TiRu2Al (P4/mmm), (110) surface, 4.3 Å film by DFT (PBEsol) -> mean density of states in a window of roughly ±0.2 eV centred on EF 1.287 states/eV per atom
V5Sn (Cmmm), (100) surface, 4.3 Å film by DFT-LDA -> mean density of states in a window of roughly ±0.2 eV centred on EF 1.181 states/eV per atom